First-principles data

formula	space group	theory	remark	result
Sc$_{2}$Mg$_{3}$Cu$_{2}$	Cmmm, orthorhombic	r2SCAN meta-GGA	elastically unstable	ρ 3.49 g/cc
Sn2SeS	Pmn21	r2SCAN+rVV10	-	compression modulus 31 GPa
C$_{8}$H$_{3}$Cl$_{2}$CuNO$_{4}$	P2$_{1}$/c, monoclinic	r2SCAN+rVV10	-	modulus of elasticity in shear 11.6 GPa; Young modulus 30.0 GPa; Poisson's ratio 0.30; ρ 2.13 g/cc; B 14.6 GPa; universal anisotropy index A^U 16
TlCrBr$_{2}$F	P4/mmm, tetragonal	r2SCAN+U+rVV10	-	interband part of Im ε(ω) at a photon energy of 0.5 eV 0.00; interband part of Im ε(ω) at a photon energy of 0.75 eV 0.00; interband part of Im ε(ω) at a photon energy of 1 eV 0.00; interband part of Im ε(ω) at a photon energy of 1.25 eV 0.04; interband part of Im ε(ω) at a photon energy of 1.5 eV 0.53; interband part of Im ε(ω) at a photon energy of 2 eV 3.6
Lu5Os2O12	C2/m	HSE06 hybrid DFT	-	calculated band-gap energy 1.47 eV
BaNdFe$_{2}$O$_{5}$	Pmma, orthorhombic	r2SCAN+U	-	B/G ratio 2.25; longitudinal wave velocity 5.80 km s⁻¹; transverse elastic wave velocity v$_{t}$ 3.07 km s⁻¹; average elastic wave velocity v$_{m}$ 3.43 km s⁻¹; T$_{D}$ 428 K; minimum lattice thermal conductivity κ$_{min}$ 1.2 W/m·K
SrCaPd$_{2}$Sn$_{4}$	Amm2, orthorhombic	r2SCAN meta-GGA	-	free-carrier plasma frequency 4.49 eV; root mean square (RMS) electron velocity on the Fermi surface 7.60 ×10⁵ m/s; λ × ρ$_{0}$ 19.4 ×10⁻¹⁶ Ω m²; minimum plasma energy ħω_p 4.45 eV; maximum plasma frequency 4.52 eV; figure of merit ρλ along the optimal transport axis 17.5 ×10⁻¹⁶ Ω m²
CrCoAlB$_{2}$	Amm2, orthorhombic	r2SCAN meta-GGA	-	maximum ρλ over the transport axes 123 ×10⁻¹⁶ Ω m²
CH$_{4}$O$_{7}$P$_{2}$Pu	P-1, triclinic	r2SCAN+rVV10	-	depth of the other spin channel's band edge below the valence band maximum 0.73 eV; conduction band edge splitting ΔE$_{c}$ between spin channels 0.92 eV
Sr2Sn2AsP	P4mm	r2SCAN+rVV10	-	interband part of Im ε(ω) at a photon energy of 3 eV 7.9; interband part of Im ε(ω) at a photon energy of 5 eV 9.5
Rb$_{2}$Mg$_{3}$Cl$_{8}$	C2/m, monoclinic	r2SCAN+rVV10 shifted to the HSE06 gap	-	n$_{∞}$ 1.61; electronic part of the relative permittivity (ε$_{el}$) 2.59; refractive index at a wavelength of 589 nm 1.63; static electronic birefringence 0.007; birefringence at 589 nm 0.007; Abbe number 53
Li$_{10}$B$_{14}$O$_{25}$Br$_{2}$	F23, cubic	r2SCAN meta-GGA	-	avg. Bader vol. (Li) 3.2 Å3; avg. Bader vol. (B) 1.3 Å3; avg. Bader vol. (O) 13.2 Å3; avg. Bader vol. (Br) 34.6 Å3